GeSi9 in C2221 by r2SCAN+rVV10 → formation energy 0.05 eV/atom
nickel dinitrate (01-11) surface in P3221 by r2SCAN+U+rVV10 → surface energy 0.21 J/m2
Cu2Ga2W3MoO16 in P1 by HSEsol → net magnetic moment 0.00 μB/atom
KLaMgWO6 in Pc by r2SCAN → bulk modulus 138 GPa
Sc2Hf3Sb3 in Cmcm by r2SCAN → density 9.43 g/cm³, cohesive energy 4.99 eV/atom, states at Fermi level 0.68 per eV per atom
KNb8O14 in C2/m by r2SCAN → net magnetic moment 0.00 μB/atom
K12BaY13BiS25 in P1 by HSE06 → calculated band gap with spin-orbit coupling 1.59 eV
In4Nb7Mo5O24 in P21/m by r2SCAN → bulk modulus 82 GPa
KNaPtCuSn2 in P21/c by r2SCAN → net magnetic moment 0.00 μB/atom
pyrochlore Y2Hf2O7 in Fd-3m by HSE06 → net magnetic moment 0.00 μB/atom
RaBe13 in Fm-3c, face: (1 0 0) by r2SCAN → share of the equilibrium shape on {100} 79 %
Sb2Si2O7 in C2/m by r2SCAN → volume 13.3 Å³/atom
dipotassium disilicate in P21/c by r2SCAN → density 2.43 g/cm³, energy above competing phases 17 meV/atom, cohesive energy 5.53 eV/atom; vs experimental value: K2Si2O5 (amorphous): density = 2.468 g/cm³
GaZrTe3 (0001) surface in R-3 by r2SCAN+rVV10 → surface energy 0.16 J/m2
SrLa2Al2TiO9 in P63/mmc by r2SCAN → volume 11.4 Å³/atom
Ag5Al2O4 in P-3m1 by r2SCAN → density 7.81 g/cm³, cohesive energy 4.57 eV/atom, states at Fermi level 0.095 per eV per atom
Cs3KRa4Bi4Te4O24 in P-42m by PBEsol → volume 15.8 Å³/atom
PdPtIn2 in Cmcm by r2SCAN → density 11.98 g/cm³, energy above competing phases 62 meV/atom, cohesive energy 4.19 eV/atom, states at Fermi level 0.28 per eV per atom
Co3Mn2O8 in Imm2 by r2SCAN+U → largest atomic moment 2.63 μB, magnetisation 0.26 T, lead of parallel spins over the best other order -24 meV per magnetic atom
Li4NiHfO6 in C2 by r2SCAN → volume 8.8 Å³/atom
KNaAgSbS4 in I-4 by HSE06 → calculated band gap 2.19 eV
NiPtO3 in P-1 by r2SCAN+U → formation energy -0.90 eV/atom
barium platinate in Pbca by r2SCAN → density 8.16 g/cm³, energy above competing phases -74 meV/atom, cohesive energy 4.99 eV/atom
Sc6Ta3C6S2Br in P63/mmc by r2SCAN → shear modulus 122 GPa, Young's modulus 295 GPa